S-site Zn in free-standing 2H-MoS₂ single layer | rev-vdW-DF2 | favoured charge state q for EF in the middle of the gap 0.00 e